DFT results

Compound	Space group	Case	Method	Remark	Result
gas-phase dissociative ionization e⁻ + ZrMeF → ZrF⁺ + CH3 + 2 e⁻	-	-	CCSD(T)//ωB97X-D3(BJ)	not checked against measurements; a ground state's spin is unsure	thermochemical reaction threshold ΔE(0 K) 9.65 eV
unsupported 2-cation-layer ZrO2 (001) slab cleaved from the tetragonal P42/nmc phase	-	H2O adsorbed on both surfaces at 2 per 26 Å² each, indexed to lattice parameters 3.6, 3.6 and 5.2 Å	HSE06 on r2SCAN+rVV10 geometries	not checked against measurements; the film left that phase as it relaxed, and what it became depends on the search	surface excess energy per unit area relative to the parent crystal and gaseous H2O at 0 K, averaged over both sides -0.070 J/m²; relative energy (references: bulk monoclinic P21/c and free H2O, 0 K) 39.1 meV per cation
one Ta atom on freestanding single-layer h-BN with an isolated N monovacancy	-	-	rev-vdW-DF2 on r2SCAN+rVV10 geometries	the same calculation in r2SCAN+rVV10 missed its lab check; a lower state that displaces an atom of the sheet isn't counted	E_b at the lowest-energy site, relative to the free atom (positive = bound) 5.07 eV; lowest-energy-site energy with respect to an adatom on the pristine monolayer -4.40 eV
gaseous Co(PH3)	-	name: (phosphine)cobalt	ωB97M-V//ωB97X-D3(BJ)	not checked against measurements; a ground state's spin is unsure	adiabatic electron affinity (AEA) for forming the rearranged anion 1.17 eV
Mo(321) surface reaction step N(CH3)2(s) + NH3(s) → HN(CH3)2(s) + NH2(s), with (s) denoting an adsorbed surface species	-	-	rev-vdW-DF2	-	length of the breaking N-H bond in the transition state 1.35 angstrom; N-H bond length in the transition state (forming bond) 1.37 angstrom; absolute value of the transition-state imaginary frequency, frozen slab 1308 cm⁻¹; Q_ads^TS (Bader, net) -0.56 e; zero-point vibrational energy correction to the forward reaction barrier -0.11 eV
SiH3OC(CH3)(CHC(CH3)(O))_ad → acac_ad + SiH3_ad on RhSi(011) (MnP prototype, Si termination, b < a < c)	-	acac: acetylacetonate	harmonic transition-state theory on RPBE//rev-vdW-DF2	a lower, chelated state may have been missed; DFT didn't follow the whole path	base-10 logarithm of the forward reaction rate constant in s⁻¹ at 200 °C 4.7; base-10 logarithm of the forward reaction rate constant in s⁻¹ at 300 °C 6.3; base-10 logarithm of the forward reaction rate constant in s⁻¹ at 400 °C 7.4
cyclo[C(CH2CH3)CH2CH2CH2CH2] adsorbed on Ni-terminated δ-Ni2Si(100) (axes b < a < c)	-	-	optB88-vdW//rev-vdW-DF2	the same calculation in rev-vdW-DF2 missed its lab check	E_f (vs. CH4(g), H2(g)) 4.44 eV
SiMe3(OEt) adsorbed on amorphous SiO2 with 4.1 Si-CH3 per nm²	-	coverage 0.69 per nm², intact	RPBE-D3//r2SCAN+rVV10	not checked against measurements; one small patch, and a learned potential made the glass	adsorbate binding energy E_b (more negative = stronger binding) -0.56 eV
a-InGaZnO4 cooled at a rate of 3 × 10¹² K/s	-	Zn atom (bonded to 4 O; 2.39 Å from the defect) at interstitial H (charge -1; as a hydroxyl; nearest metals Ga at 2.4 Å, In at 2.4 Å, Zn at 2.4 Å, In at 2.7 Å and Ga at 3.4 Å)	r²SCAN	not checked against measurements; a learned potential made the glass; metals trap two of the electrons, and in HSE06 such forms are almost never as stable as charge +1; includes a lasting rearrangement of the glass; without the cell's charged background, about 0.2 eV higher per unit of positive charge; with the core hole its sign may differ	initial-state chemical shift of the Zn 1s binding energy from its mean in the defect-free film -0.32 eV; initial-state zinc 1s core-electron binding energy minus that of the same atom without the defect 0.26 eV
the gas-phase dissociative electron attachment e⁻ + BHEt2 → BHEt + C2H5⁻	-	-	PBE0-D3(BJ)//ωB97X-D3(BJ)	not checked against measurements	thermochemical reaction threshold ΔE(0 K) 4.54 eV
*SiICH2CHCH2 → *SiCH2CHCH2 + *I on the Ni/Si-terminated NiSi(111) facet	-	-	RPBE//rev-vdW-DF2	the surface itself rearranges; the saddle has no imaginary mode on a rigid slab	barrier height from the adsorbed reactant to the transition state 0.06 eV
amorphous In-Ga-Zn oxide (In:Ga:Zn = 3:1:1)	-	O atom (neighbours In at 2.03 Å (which has 5 O), In at 2.04 Å (4 O), In at 2.15 Å (6 O); 2.81 Å from the defect) at an O vacancy holding one H (charge -1; as H on metal; the missing O was bonded to 3 In and 1 Ga; nearest metals Ga at 1.7 Å, In at 2.4 Å, In at 2.6 Å, In at 2.9 Å and In at 3.4 Å)	HSE06 on r2SCAN geometries	such values missed their lab check; a learned potential made the glass; it may ionize in a larger cell; metals trap two of the electrons, and in HSE06 such forms are almost never as stable as charge +1; includes a lasting rearrangement of the glass; the sign means little, as η is near 1	NQCC C_Q for ¹⁷O -3.23 MHz; electric-field-gradient (EFG) asymmetry η 0.98
AlN(0001) with 0.75 ML NH2 + 0.25 ML NH3 on the surface Al atoms	-	reaction N-H* + HfCpCl3 → N-Hf(C5H5)Cl2* + HCl (HfCpCl3 = trichloro(cyclopentadienyl)hafnium), 1.00 nm² periodic slab model	r2SCAN+rVV10	not checked against measurements; the adsorbed by-product has given its proton to another atom; the polar slab has an unscreened field	ΔE, separated reactants → adsorbed products 0.00 eV; product desorption energy 0.12 eV
intermediate in the aqueous cleavage of the Si-B bond of Si(OH)3-BH3⁻ (a cluster model of boron-doped silicon) by OH⁻	-	3 further explicit waters, etchant at 1 mol/L, dissociative path; at this point: with the bond broken and nothing in its place	ωB97M-V/SMD//B3LYP-D4	continuum solvation is poor at so high a charge	Si-B Wiberg bond order (bond to the leaving group) 0.13; IAO charge on the central Si atom 1.80 e; q_IAO(leaving B) -0.37 e
amorphous indium gallium oxide with an atomic In:Ga ratio of 1:5	-	O atom (bonded to 1 In and 2 Ga at 1.82 to 2.10 Å), no defects, quench #1	r2SCAN with semicore states	such values missed their lab check; a learned potential made the glass	NQCC C_Q for ¹⁷O 4.84 MHz
Nb	No. 229	free-standing (110) slab, 3.05 nm thick,, 13 monolayers, 300 K, transport along [001]	PBEsol + non-self-consistent spin-orbit coupling on rescaled r2SCAN geometries	not checked against measurements	width-normalized ballistic conductance at ΔE_F = -0.2 eV 74.8 G₀/nm; width-normalized ballistic conductance at ΔE_F = -0.1 eV 73.6 G₀/nm; width-normalized ballistic conductance at ΔE_F = +0.1 eV 64.2 G₀/nm; width-normalized ballistic conductance at ΔE_F = +0.2 eV 58.5 G₀/nm
a single Ru adatom on Co(10-10)	-	-	RPBE	-	energy change when the adatom swaps with a surface atom -0.082 eV
La2Ir3Ge5	Ibam	r2SCAN structure, axes c < a < b	r²SCAN	-	ballistic conductance per unit area across the (001) plane 0.236 ×10¹⁵ S/m²; ballistic conductance per unit area across the (100) plane 0.207 ×10¹⁵ S/m²; ballistic conductance per unit area across the (010) plane 0.213 ×10¹⁵ S/m²; ballistic conductance per unit area across the (110) plane 0.223 ×10¹⁵ S/m²; ballistic conductance per unit area across the (101) plane 0.230 ×10¹⁵ S/m²; ballistic conductance per unit area across the (011) plane 0.239 ×10¹⁵ S/m²
gas-phase dissociation AlCl3(NCMe) → AlCl3 + MeCN	-	NCMe: acetonitrile	ωB97M-V//ωB97X-D3(BJ)	not checked against measurements	0 K bond dissociation energy 1.22 eV
gaseous TaH	-	name: tantalum monohydride	ωB97M-V//ωB97X-D3(BJ)	not checked against measurements; includes a large, rough spin-orbit shift; a ground state's spin is unsure	vertical ionization energy 7.33 eV; adiabatic ionization energy 7.33 eV
decomposition of surface-bound CH3CHCH to surface-bound CH3CCH and hydrogen adatom on Ru(10-11)	-	-	rev-vdW-DF2	this method missed its lab check	barrier height from the adsorbed reactant to the transition state 0.19 eV
the gas-phase dissociative electron attachment e⁻ + GeMe3(StBu) → GeMe2(StBu) + CH3⁻	-	-	ωB97M-V//ωB97X-D3(BJ)	not checked against measurements	thermochemical reaction threshold ΔE(0 K) 3.25 eV
polar Pca2₁ phase of Hf0.5Zr0.5O2 with 18.8 cat.% Al and compensating vacancies on 4.69% of O sites	-	σ = 0, single SQS configuration, Hf13Zr13Al6O61	HSE	-	mean static dielectric constant at fixed strain 23.0; static dielectric constant along the long a axis at fixed strain 20.5; static relative permittivity ε_r along the b axis at constant strain 23.5; ε_c at fixed strain (static, polar axis) 25.0
the aqueous cleavage of the Si-O bond of Si(OSiH3)2F-OSiH3 (a cluster model of SiO2) by water	-	3 further explicit waters, in pure water, associative path	ωB97M-V/SMD//B3LYP-D4	this method missed its lab check	ΔG‡ at 25 °C (maximum rise in G from the reactants or any prior minimum) 63.9 kJ mol⁻¹; common logarithm of the transition-state theory (TST) rate per bond per second in pure water at 25 °C 1.6
formation of IrH2(SiH3)(CO)3 from IrH(CO)3 and SiH4 by gas-phase oxidative addition	-	-	CCSD(T)//ωB97X-D3(BJ)	the same calculation in ωB97M-V missed its lab check on transition metals' reaction enthalpies	ΔH_rxn at 298 K -115.6 kJ mol⁻¹
gaseous MoCp(NH2)⁻	-	doublet, anion of: amido(cyclopentadienyl)molybdenum	ωB97X-D3(BJ)	-	Hirshfeld charge on Mo 0.05 e; net Hirshfeld charge on the C₅H₅ ligand -0.70 e; total Hirshfeld charge of the coordinated NH2 group -0.35 e; Hirshfeld spin on Mo 0.88; Hirshfeld spin population ρ_s(Cp) 0.12; Hirshfeld spin density on the amido ligand -0.01
SiH3N(CH3)2 on a C54 TiSi2(131) surface terminated by both Si and Ti atoms (indexed with a < b < c)	-	-	detailed balance with unit sticking on rev-vdW-DF2	this method missed its lab check on binding energies; some starts fell apart, so it may be short-lived	base-10 logarithm of the desorption rate constant in s⁻¹ at 200 °C -0.9; base-10 logarithm of the desorption rate constant in s⁻¹ at 300 °C 2.4; base-10 logarithm of the desorption rate constant in s⁻¹ at 400 °C 4.7
isolated neutral Cu–Os atom pair	-	energies in the center-of-mass system, classical scattering by the repulsive branch of the lowest state identified	scalar-relativistic LDA	not checked against measurements	cross section for momentum transfer at an energy of 100 eV 4.16 Å²; cross section for momentum transfer at an energy of 300 eV 2.74 Å²; cross section for momentum transfer at an energy of 1000 eV 1.60 Å²; cross section for momentum transfer at an energy of 3000 eV 0.906 Å²
hydrolytic cleavage of the silicon–carbon bond of the low-k organosilicate model compound Si(CH3)2(OH)-CH3 by H3O⁺ in aqueous acid	-	dissociative reaction path, 1 M etchant, 3 added explicit waters	B3LYP-D4/C-PCM	this method missed its lab check; probably too high, as the hydronium must stay beside the bond	free energy rise between the two structures that determine the ωB97M-V barrier (25 °C) 157.6 kJ mol⁻¹
the gas-phase reaction Hf(CH3)2Cp2 + SiH(OSiH3)3 → Hf(Si(OSiH3)3)(CH3)2Cp + CpH	-	second reactant: a molecular model of a hydride; surface modeled: silica	ωB97X-D3(BJ)	-	r_Hf–Si (new bond in product 1) 2.72 angstrom; Mayer bond order (MBO) of the newly formed Hf–Si bond in the first product 0.84; Hirshfeld charge q(Hf) in the first product 0.60 e; distance between the newly bonded H and C atoms in the second product 1.11 angstrom; Mayer's bond order for the new hydrogen-carbon bond in the second-listed product 0.92
cyclo[CCCH2CH2CCHCH2CH]_ad + O_ad → cyclo[CCCH2CH2CCCH2CH]_ad + OH_ad on the (211) surface of Rh	-	-	optB88-vdW//rev-vdW-DF2	the same calculation in rev-vdW-DF2 missed its lab check	activation energy relative to the separately adsorbed reactants 1.42 eV
dissociative attachment process e + PtOCl2 → Cl + PtOCl⁻ in the gas phase	-	-	CCSD(T)//ωB97X-D3(BJ)	not checked against measurements; a ground state's spin is unsure	thermochemical reaction threshold ΔE(0 K) -1.56 eV